DFT results

Q: What does r2SCAN give for TlPm(SO4)2 in C2/m, no. 12?
A: The mean atomic volume is 17.6 Å3/atom.

Q: What does r2SCAN give for CaMgPb in Pnma, no. 62?
A: The density of states at the Fermi energy is 0.040 per eV per atom.

Q: What does r2SCAN+rVV10 give for Ba2Au in C2/m?
A: The barium 5p occupation number per atom is 6.0, the occupied Ba 5p band center relative to the Fermi level is -14.44 eV, the gold 5d occupation number per atom is 9.8 and the occupied Au 5d band center relative to the Fermi level is -4.70 eV.

Q: What does r2SCAN+rVV10 give for C4H8Cl4O2Re in C2/c?
A: The Vzz at the Re nucleus is 17.0 ×10²¹ V/m², the rhenium electric field gradient (EFG) asymmetry parameter is 0.07, the magnitude of the Re quadrupole coupling constant is 799 MHz and the highest ν_NQR(Re) is 239 MHz.

Q: What does r2SCAN+rVV10 give for C24H26Cl2CoN4O16 in P-1, no. 2?
A: The density of states effective mass for electrons is 4.1 mₑ, the conduction band effective density of states Nc at room temperature is 2.1e+20 per cm³, the energy separation to the next conduction band of the same spin is 0.30 eV, the E_CBM(opposite spin) − E_CBM is 0.26 eV, the mh is 5.1 mₑ and the effective hole mass for density of states calculations is 5.3 mₑ.

Q: What does r2SCAN give for Ta4CoC2 in Cmcm, no. 63?
A: The Co spin moment magnitude (with SOC) is 1.06 Bohr magnetons.

Q: What does r2SCAN+U give for CsRb2UCl6 in P2_1/c, no. 14?
A: The mean atomic volume is 37.6 Å3/atom.

Q: What does r2SCAN+U give for ScMo2O6 in P21?
A: The average QTAIM charge of Sc is 2.14 e, the average QTAIM charge of Mo is 2.54 e and the average QTAIM charge of O is -1.21 e.